First-principles data

a (001)-oriented Sr2PdAs surface (space group Pmmn) was studied in DFT (r2SCAN), where its workfunction equals 2.77 eV.

a (101)-oriented NaHf4P5 surface (space group C2/m) was studied in DFT (r2SCAN), where its workfunction equals 3.83 eV.

Within DFT-PBE, a (0001)-oriented CsTh4As5 surface (space group R-3m) is found to have a workfunction of 1.05 eV.

a (100)-oriented La2IrSi surface (space group I4/mmm) was studied in r2SCAN+rVV10, where its workfunction equals 2.17 eV.

a (101)-oriented LaThN2 surface (space group I4_1/amd) was studied in DFT (r2SCAN), where its workfunction equals 2.16 eV.

Within DFT-PBE, a (111)-oriented LiMgHf2Sb2 surface (space group P-4m2) is found to have a workfunction of 3.78 eV.

Within r2SCAN+rVV10, a (112)-oriented NbMo2Re surface (space group Immm) is found to have a workfunction of 4.66 eV.

Within DFT (r2SCAN), a (21-30)-oriented Li4PtIn surface (space group P6/mmm) is found to have a workfunction of 3.28 eV.